Computed values

[r²SCAN on HSE06 geometries] cubic C (space group No. 227), substitutional Al dopant next to a substitutional Be dopant (Al_C–Be_C), charge 0, spin 1/2, about Cs symmetry, nucleus: C with 3 C at 1.50 to 1.51 Å and 1 Al at 1.97 Å, with the most spin: net spin on the atom (in its Voronoi cell) = 0.309 electrons
[r²SCAN on HSE06 geometries] alpha-Al2O3 (space group No. 167), Co interstitial defect (Co_i), charge +1, spin 1, about S6 symmetry, nucleus: Al with 6 O at 1.84 to 1.97 Å, 3.68 Å from the atom with the most spin, mean of 6 alike: net spin on the atom (in its Voronoi cell) = 0.002 electrons
[r²SCAN on HSE06 geometries] wurtzite AlN (space group No. 186), Al-site Ge next to Al-site Ti (Ge_Al–Ti_Al), charge +1, spin 1/2, about Cs symmetry, nucleus: Ti with 4 N at 1.95 to 2.11 Å, part of the defect and with the most spin: net spin on the atom (in its Voronoi cell) = 0.840 electrons
[r²SCAN on HSE06 geometries] 3C-GaP, Tc dopant on a Ga site, charge -1, spin 1/2, about C3v symmetry, nucleus: Ga with 4 P at 2.37 Å, 3.81 Å from the atom with the most spin, mean of 6 alike: net spin on the atom (in its Voronoi cell) = 0.005 electrons
[PBEsol on HSE06 geometries] monoclinic HfO2 (space group No. 14), Hf-site Zr next to an O self-interstitial (Zr_Hf–O_i), charge -1, spin 1/2, about C1 symmetry, nucleus: Hf with 8 O at 2.06 to 2.31 Å, 2.1 Å from the atom with the most spin (remark: this charge is never the stable one): net spin on the atom (in its Voronoi cell) = -0.011 electrons
[DD-PBE0 on HSE06 geometries] 4H-SiC (space group No. 186), C-site P next to an O interstitial defect (P_C–O_i), 4H polytype, charge 0, spin 1/2, on the quasi-cubic site of C, about C1 symmetry, nucleus: Si with 4 C at 1.88 to 1.90 Å, 2.69 Å from the atom with the most spin (remark: this charge is never the stable one; probably depends on the cell's size; sensitive to the k-mesh): net spin on the atom (in its Voronoi cell) = 0.045 electrons
[PBEsol on HSE06 geometries] rutile SnO2 (space group No. 136), Sn-site Au (Au_Sn), charge 0, spin 1/2, about C2h symmetry, nucleus: Sn with 6 O at 2.05 to 2.09 Å, 3.71 Å from the atom with the most spin, mean of 4 alike: net spin on the atom (in its Voronoi cell) = 0.001 electrons
[DD-PBE0 on HSE06 geometries] hafnon (HfSiO4), Hf-site Mn (Mn_Hf), charge +2, spin 5/2, about Cs symmetry, nucleus: Mn with 6 O at 1.85 to 2.07 Å, part of the defect and with the most spin: net spin on the atom (in its Voronoi cell) = 3.044 electrons
[r²SCAN on HSE06 geometries] rutile TiO2 (space group No. 136), Ti-site Ta (Ta_Ti), charge 0, spin 1/2, about C2v symmetry, nucleus: O with 3 Ti at 1.86 to 2.03 Å, 2.03 Å from the atom with the most spin, mean of 2 alike, the higher in isotropic coupling's size of 2 such (remark: the defect's images may have set the spin's place): net spin on the atom (in its Voronoi cell) = 0.009 electrons
[hybrid DFT (HSE06)] cubic Y2O3 (space group Ia-3), Hf on Y's site, charge 0, spin 1/2, on the Y site with 6 O at a mean 2.28 Å, about C1 symmetry, nucleus: Y with 6 O at 2.24 to 2.38 Å, 3.81 Å from the atom with the most spin: net spin on the atom (in its Voronoi cell) = 0.131 electrons, net s spin on the atom (in its PAW sphere) = 0.005 electrons, net p spin on the atom (in its PAW sphere) = 0.019 electrons, net d spin on the atom (in its PAW sphere) = 0.060 electrons, net f spin on the atom (in its PAW sphere) = 0.004 electrons
[hybrid DFT (HSE06)] sinoite (Si2N2O), Si-site Co (Co_Si), charge 0, spin 5/2, about C1 symmetry, nucleus: Si with 1 O at 1.62 Å and 3 N at 1.71 to 1.73 Å, 3.06 Å from the atom with the most spin: net spin on the atom (in its Voronoi cell) = 0.016 electrons, net s spin on the atom (in its PAW sphere) = 0.001 electrons, net p spin on the atom (in its PAW sphere) = 0.003 electrons, net d spin on the atom (in its PAW sphere) = 0.007 electrons
[PBEsol on HSE06 geometries] B1 MgO, Mg-site B next to O-site F (B_Mg–F_O), charge -1, spin 1/2, about Cs symmetry, nucleus: F with 4 Mg at 1.88 to 2.18 Å, part of the defect, 2.55 Å from the atom with the most spin: net spin on the atom (in its Voronoi cell) = 0.017 electrons
[r²SCAN on HSE06 geometries] hexagonal La2O3 (space group P-3m1), Cu on La's site, charge -1, spin 1/2, about Cs symmetry, nucleus: La with 7 O at 2.35 to 2.77 Å, 3.31 Å from the atom with the most spin, mean of 2 alike: net spin on the atom (in its Voronoi cell) = -0.001 electrons
[r²SCAN on HSE06 geometries] beta-Ga2O3 (space group C2/m), Li on Ga's site, charge -1, spin 1/2, on the Ga site with 4 O at a mean 1.84 Å, about Cs symmetry, nucleus: Ga with 4 O at 1.78 to 1.88 Å, 3.48 Å from the atom with the most spin, mean of 2 alike: net spin on the atom (in its Voronoi cell) = -0.001 electrons
[DD-PBE0 on HSE06 geometries] diamond cubic Si (space group No. 227), substitutional In dopant next to a substitutional Pt dopant (In_Si–Pt_Si), charge 0, spin 1/2, about Cs symmetry, nucleus: Si with 4 Si at 2.36 Å, 7.85 Å from the atom with the most spin, mean of 2 alike: net spin on the atom (in its Voronoi cell) = 0.017 electrons
[DD-PBE0 on HSE06 geometries] hexagonal GaN, Ga-site Ca next to Ga-site Sc (Ca_Ga–Sc_Ga), charge +1, spin 1, about Cs symmetry, nucleus: Sc with 4 N at 2.02 to 2.08 Å, part of the defect, 4.84 Å from the atom with the most spin: net spin on the atom (in its Voronoi cell) = 0.001 electrons